α-cristobalite SiO2(101) with 4.9 single silanols per nm², band of the antisymmetric C-H stretch of CH2 bonded to C and O (the lower in wavenumber of 2 such; one mode per cell) at the reacting site after the step O-HfCl3* + glycol → O-HfCl2(OCH2CH2OH)* + HCl (earlier: HfCl4 binds at O-H and loses Cl as HCl), 1.6 nm² cell by rev-vdW-DF2 (remark: the product may have lower forms) → mean length of the stretching bonds 1.105 Å